Computed values

wurtzite Al0.926Y0.037B0.037N, 180° domain wall, (10-10) wall plane (IDB* zigzag wall, one random alloy configuration, 216-site supercell) was studied in r²SCAN on r²SCAN+rVV10 geometries (remark: not checked against measurements), where its wall energy equals 222 mJ/m² and its mean barrier for the wall to move one step, held flat equals 523 mJ/m².

Within r²SCAN+rVV10, the ligand transfer F* + AlCl(CH3)2 → Cl* + AlF(CH3)2, which hands Cl to a top Al atom (originally bonded to 3 O and 3 F) on fluorinated (0001)-oriented alpha-phase Al2O3, fluorine areal density 15.3×10¹⁴ cm⁻² (1.37 nm^2 surface supercell) (remark: a surface atom is also pulled from its site; the product has a lower form) is found to have a length of the new Cl-Al bond in the product of 2.05 Å.

The etch step (*O)3SiCl + H2O(g) → (*O)3Si(OH) + HCl(g) (H2O replacing Cl) on SiO2(101) surface in the α-cristobalite phase with a silanol number of 4.9 OH/nm² (single silanols) (supercell cross-section 1.63 nm²) was studied in transition-state theory on rev-vdW-DF2//r²SCAN+rVV10 (remark: r2SCAN+rVV10 missed its lab check on barriers; a higher saddle may lie on the way), where its log10 of the rate of crossing the barrier in s⁻¹ (from the gas at 1 Torr, per free site, 25 °C) equals -4.5, its log10 of the rate of crossing the barrier in s⁻¹ (from the gas at 1 Torr, per free site, 250 °C) equals -1.9, its log10 of the rate of crossing the barrier in s⁻¹ (from the gas at 1 Torr, per free site, 600 °C) equals -0.5, its log10 of the rate constant of crossing the barrier in s⁻¹ (from the adsorbed state, 25 °C) equals -4.4, its log10 of the rate constant of crossing the barrier in s⁻¹ (from the adsorbed state, 250 °C) equals 2.6 and its log10 of the rate constant of crossing the barrier in s⁻¹ (from the adsorbed state, 600 °C) equals 6.4.

An O atom (bonded to 1 H at 0.97 Å and 2 Hf at 2.10 to 2.17 Å; bonded to the added H; 1.1 Å into the amorphous HfO2 from the interface) at interstitial H (charge +1; 0.2 Å into the amorphous HfO2 from the interface) in a stack of amorphous HfO2 on monolayer MoS2 was studied in HSE06 on HSE06+D3(BJ) geometries (remark: one small model of the interface), where its intrinsic-atomic-orbital (IAO) charge of O (ground state) equals -0.77 e.

Within r²SCAN+rVV10, the reaction HF(g) → F(surface) + 1/2 H2(g) on F-adsorbed Ge(100) (θ = 15.6 F/nm², clean starting surface: p(2×2), buckled dimers) (1.28 nm^2 surface supercell) (remark: this method missed its lab check on metals; a rebuilt layer, which a real surface needn't reach) is found to have a mean reaction energy (from zero up to this coverage) of -0.72 eV.

A (113)-oriented surface of TiSi2 (titanium disilicide) (Fddd) (outer planes as cut: Si/Si/Si/Ti at depths of 0.0/0.2/0.8/1.0 Å, axes: 4.8 × 8.3 × 8.5 Å) was studied in r²SCAN+rVV10//rev-vdW-DF2 (remark: not checked against measurements), where its work function equals 4.8 eV. When TiSi2 (Fddd) is measured, the work function is 4 eV (approximate mid-value of reported values).

An O atom (neighbours Ga at 1.84 Å (which has 5 O), Zn at 1.99 Å (4 O), In at 2.20 Å (6 O), In at 2.52 Å (6 O); 3.57 Å from the defect) at interstitial H (charge -1; as H on metal; nearest metals Ga at 1.6 Å, Ga at 2.2 Å, Ga at 3.2 Å, Ga at 3.3 Å and In at 3.4 Å) in amorphous 1:4:1 indium-gallium-zinc oxide was studied in LAK on r²SCAN geometries (remark: such values missed their lab check; a learned potential made the glass; usually not the lowest form at this charge; includes a lasting rearrangement of the glass), where its quadrupole coupling C_Q of ¹⁷O equals -3.48 MHz and its field-gradient asymmetry η equals 0.18.

gaseous TiI (name: titanium monoiodide) was studied in r²SCAN-D4//ωB97X-D3(BJ) (remark: an electronic state is unsure), where its vertical ionization energy equals 6.96 eV.